First-principles data

## bilayer of MoSiGeN4 (N-Ge-N-Mo-N-Si-N from the bottom) on WSi2N4 in AbBcBbA AcCbCcA stacking, sites lettered from the bottom, anions in capitals, strained to a common lattice
optB86b-vdW results
remark: not checked against measurements
energy relative to AbBcBbA BaAcAaB stacking: 74.90 meV per unit cell
interlayer spacing between the facing atomic planes: 3.404 Å
electrostatic potential step (vacuum above minus below): 549.7 mV